formula  system  method  remark  ΔE_B(Si 2p) referenced to the mean E_B inside the Si without the defect [eV]  initial-state contribution to the Si 2p core-level shift relative to the mean line position inside the defect-free Si [eV]  final-state relaxation part of the Si 2p chemical shift vs. the average line inside defect-free silicon [eV]
SiO₂/Si(110)  Si atom (bonded to 2 O at 1.64 to 1.68 Å and 2 Si at 2.35 to 2.37 Å; 2.4 Å from the defect's centre; 0.9 Å into the Si from the interface) at a Si vacancy (charge 0; 1.0 Å into the Si from the interface) in a stack  PBEsol ΔSCF on HSE06 geometries  atoms' shifts narrowly missed their lab check; one small model of the interface; atoms move off their sites; the frozen core made Si's shifts 12% too large in test molecules  1.51  0.87  0.64